Calculated properties

When a Ga dangling bond (backed by three N) near the interface of SiO2 on GaN(1-100) (0.7 Å into the GaN from interface 1, total charge +1, reaction: Ga-H + H on an anion → bare Ga + H2) is calculated with DFT (r2SCAN) (remark: one path at one site in one model; the H2 is bound to the site; the end is hardly a minimum; not checked against measurements), the final-state energy relative to the isolated neutral dangling bond, gas-phase H2 and a hole at the GaN VBM is -2.22 eV.